Formula; Symmetry; System; Theory; Result
Mg3S2Te4Zn3; Cm, No. 8; -; DFT-PBEsol; "shear modulus (Hill average) 17.49 GPa; Young's modulus (Hill average) 46.77 GPa; Poisson's ratio (Hill average) 0.337; longitudinal speed of sound in a polycrystal 4.055 km/s; transverse speed of sound in a polycrystal 2.010 km/s; elastic Debye temperature 224.0 K"
GaPdSrZn; R3m, No. 160; -; DFT (r2SCAN); "resistivity from phonons at 300 K (in the basal plane) 19.07 μΩ cm; resistivity from phonons at 300 K (along c) 123.1 μΩ cm; electron-phonon coupling constant λ 0.569; electrons' mean free path at 300 K 8.528 nm"
HfO6Sr2Zr; I4/m, No. 87; -; GW (G0W0@PBEsol); computed band gap 5.62 eV
MgS2Sn; P3m1, No. 156; -; DFT (r2SCAN); volume 24.8 Å³/atom
HfAu4Si; Cmmm; -; hybrid DFT (HSE06); computed band gap 0.00 eV
CaMgO6Pd2; Amm2, No. 38; -; SevenNet-l3i5+D3(BJ) (machine-learned potential); energy of formation -1.37 eV/atom
B3Re; R-3m, No. 166; -; vdW-DF3-opt2; volume 9.1 Å³/atom
Fr2I6InSc; Fm-3m, No. 225; using the Fr2YInI6 cell parameters; DFT (r2SCAN); "mean electronic relative permittivity 4.063; long-wavelength refractive index (mean over directions) 2.016; birefringence (extraordinary less ordinary index) 0.000"
CaCdS3Sr; C2/c, No. 15; -; rev-vdW-DF2; mean electron mass 0.26 m_e
TiGeN2O; Cc; -; DFT (LDA); energy of formation -1.47 eV/atom
AgCuIn2Se4; I-4, No. 82; under +4.5% shear between [001] and [100]; DFT-PBEsol; lowest optical phonon at the zone centre (negative if imaginary) 39.19 cm⁻¹
GaAlS2Se; Cm; -; SG4; "hole mass (harmonic mean over directions) 0.957 m_e; shear modulus (Hill average) 21.51 GPa; Young's modulus (Hill average) 52.58 GPa; Poisson's ratio (Hill average) 0.222; longitudinal speed of sound in a polycrystal 4.105 km/s"
Hf3Ru2Ni; P4/mmm; -; DFT (r2SCAN); energy of formation -0.68 eV/atom
SnGeSi6; P3m1; -; DFT (r2SCAN); lowest optical phonon at the zone centre (negative if imaginary) 57.40 cm⁻¹
Br12CsPb4Rb3; Pm, No. 6; -; DFT-PBEsol; "longitudinal speed of sound in a polycrystal 2.223 km/s; transverse speed of sound in a polycrystal 1.184 km/s; elastic Debye temperature 120.2 K"
InNi3; P63/mmc, No. 194; -; DFT-PBEsol; volume 12.5 Å³/atom